DFT results

Calculations on rhombohedral Cr3MnSi4 (R3, #146) (ε_biax = +0.8% in the (0001) plane) with PBE yield a density of states within about 0.2 eV of the Fermi level of 0.851 states/eV per atom and a spin polarisation near the Fermi level of 9.04 %. With PBE+D3(BJ), we obtain for tetragonal AuAlO2 (I4mm, #107) (8 GPa) a density of states within about 0.2 eV of the Fermi level of 0.414 states/eV per atom and a mean Fermi velocity of 3.109 10⁵ m/s. Calculations on hexagonal ordered Sn0.5Ge0.5 (P63mc, #186) with WC (remark: doubtful) yield a density of states within about 0.2 eV of the Fermi level of 0.032 states/eV per atom. Calculations on monoclinic ordered Ta0.5Nb0.5Re (P2/m, #10) with WC yield a density of states within about 0.2 eV of the Fermi level of 0.557 states/eV per atom and a mean Fermi velocity of 6.290 10⁵ m/s. With PBE, we obtain for Sr2FeVO6 (P4/mmm) (at 4 GPa) a density of states within about 0.2 eV of the Fermi level of 0.263 states/eV per atom, a spin polarisation near the Fermi level of -32.74 % and a largest spin moment on one atom of 2.494 μB. With PBEsol, we obtain for orthorhombic NiCdZnO3 (Imm2, #44) a density of states within about 0.2 eV of the Fermi level of 0.265 states/eV per atom, a spin polarisation near the Fermi level of -88.08 % and a largest spin moment on one atom of 1.534 μB. Calculations on cubic zirconium nitride (+1% [111] uniaxial strain) with PBE yield a density of states within about 0.2 eV of the Fermi level of 0.335 states/eV per atom, a mean Fermi velocity of 10.16 10⁵ m/s, an energy relative to the unstrained cell of 1.290 meV/atom and a uniaxial stress, positive in tension of 3.114 GPa. Calculations on trigonal PtMoSe3Te (P3m1, #156) with LDA yield a density of states within about 0.2 eV of the Fermi level of 0.439 states/eV per atom.